Calculated properties

Crystal; Space group; System; Functional; Density of states within about 0.4 eV of the Fermi level [states/eV per atom]; Spin polarisation near the Fermi level [%]; Net spin moment of the cell [μB]; Largest spin moment on one atom [μB]
Cu2AgCo; Pmm2; Ag-site Li (LiAg), doped with 25% lithium; DFT-PBEsol; 0.804; -58.20; 5.995; 1.511